Calculated properties

crystal  space group  system  theory  remark  top zone-centre optical mode [cm^-1]
LaGeTe3  P-31m  -  MACE-MPA-0+D3(BJ) (machine-learned potential)  without LO-TO splitting  257
Sn3GaN  Cmcm  -  PBEsol  without LO-TO splitting  212
lead palladium oxide Pb2PdO3  Immm  -  PBEsol  without LO-TO splitting  585
Zr-Rh-Cu-Al compound Zr2RhCu3Al2  P3m1  -  PET-OMat-S (machine-learned potential)  without LO-TO splitting  325
Au-Ag-Li compound Au4Ag2Li3  C2/m  -  PET-OMat-S (machine-learned potential)  without LO-TO splitting  322
V-Nb compound V8Nb  I4/mmm  -  MACE-MPA-0 (machine-learned potential)  without LO-TO splitting  236
ordered W0.5Mo0.5S1.5Se0.5  -  nanosheet, uniaxially strained in-plane by -1%, normal to a shortest lattice vector  GFN1-xTB (tight binding)  without LO-TO splitting  421
Sr2MgSe3  P-3m1  -  PET-OMAD-S (machine-learned potential)  without LO-TO splitting  257